PBEsol predicts that La5Si2O12 [C2/m] has a heat of formation of -3.15 eV atom⁻¹. MACE-MPA-0 (machine-learned potential) gives tetragonal ordered Hg0.5Cd0.5S0.75Te0.25 [P4mm, #99] a heat of formation of -0.24 eV atom⁻¹. LDA predicts that tetragonal CrPt2Ga [P4/mmm, #123] (remark: doubtful: it includes the strain energy of another functional's geometry) has a heat of formation of -0.28 eV atom⁻¹. r²SCAN+rVV10 predicts that Cu3CaTe4 [P-43m] has a heat of formation of -0.20 eV atom⁻¹. SG4 gives monoclinic Pb4Si7C [Pm, #6] (remark: doubtful: it includes the strain energy of another functional's geometry) a heat of formation of 0.38 eV atom⁻¹. r²SCAN gives CaCoF6 [R-3m] a heat of formation of -2.68 eV atom⁻¹. r²SCAN predicts that tetragonal Rh2CoSb has a heat of formation of -0.25 eV atom⁻¹. r²SCAN predicts that orthorhombic TaNb2 [Cmmm, #65] has a heat of formation of 0.00 eV atom⁻¹. BEEF-vdW gives Rb2SnSb2 [Ibam] a heat of formation of -0.37 eV atom⁻¹. PBEsol gives trigonal PbHg5S4Se2 [P3m1, #156] a heat of formation of -0.22 eV atom⁻¹. SOGGA predicts that hexagonal InGaO3 has a heat of formation of -1.79 eV atom⁻¹. MACE-MPA-0 (machine-learned potential) gives monoclinic Zn3AsCl2Br [Pm, #6] a heat of formation of -0.82 eV atom⁻¹. PET-MAD-S 1.6 (machine-learned potential) predicts that hexagonal Hf2Se [P63/mmc, #194] has a heat of formation of -0.93 eV atom⁻¹. r²SCAN predicts that monoclinic Ag3Rh3Co6Al4 [Cm, #8] has a heat of formation of -0.16 eV atom⁻¹. PET-MAD-S 1.6 (machine-learned potential) predicts that K2CdSiTe4 [I-42m] (I-42m order with 33% unlike pairs) has a heat of formation of -0.71 eV atom⁻¹. HSE06 gives orthorhombic Hf2VSi2Ge [Cmmm, #65] a heat of formation of -0.36 eV atom⁻¹. r²SCAN predicts that monoclinic Mn5Ge2 [C2/c, #15] has a heat of formation of -0.07 eV atom⁻¹. PBEsol predicts that orthorhombic HfZrTaO6 [Cmcm, #63] has a heat of formation of -3.17 eV atom⁻¹. r²SCAN predicts that BeMg2SSe2 [Imm2] has a heat of formation of -1.29 eV atom⁻¹. PET-MAD-S 1.6 (machine-learned potential) predicts that rhombohedral Sn7Ge6Si [R3m, #160] has a heat of formation of 0.06 eV atom⁻¹. SCAN predicts that rhombohedral Mg2IrCuO6 [R3, #146] (remark: doubtful: it includes the strain energy of another functional's geometry) has a heat of formation of -1.64 eV atom⁻¹. r²SCAN+D3(BJ) predicts that trigonal H8TiN2F6 [P-3m1, #164] has a heat of formation of -1.82 eV atom⁻¹. PBEsol predicts that tetragonal Ge2SnS2Te [I4/mmm, #139] has a heat of formation of -0.13 eV atom⁻¹. BEEF-vdW gives orthorhombic PdAgCuS4 [Imma, #74] a heat of formation of -0.08 eV atom⁻¹. PET-OMat-S (machine-learned potential) gives PtNi3Ge2 [P3m1] a heat of formation of -0.27 eV atom⁻¹. PET-MAD-S 1.6 (machine-learned potential) gives monoclinic Ta2NbTe4 [Pm, #6] a heat of formation of -0.45 eV atom⁻¹. HSE06 predicts that monoclinic MnAg8Cu2 [C2/m, #12] (remark: doubtful: it includes the strain energy of another functional's geometry) has a heat of formation of 0.03 eV atom⁻¹. HSE06 gives tetragonal IrNiSi [P4/nmm, #129] (remark: doubtful: it includes the strain energy of another functional's geometry) a heat of formation of -0.56 eV atom⁻¹. AM05 gives tetragonal ordered LaNi2Ga0.5Al1.5 [P-4m2, #115] a heat of formation of -0.51 eV atom⁻¹. LDA predicts that tetragonal SO2 [I41/amd, #141] (remark: doubtful: it includes the strain energy of another functional's geometry) has a heat of formation of -0.39 eV atom⁻¹. PBEsol gives orthorhombic ordered Cs2AgAs0.5Sb0.5 [Amm2, #38] a heat of formation of -0.37 eV atom⁻¹. MACE-MPA-0 (machine-learned potential) gives rhombohedral Ca2TiBiO6 [R3, #146] a heat of formation of -2.61 eV atom⁻¹.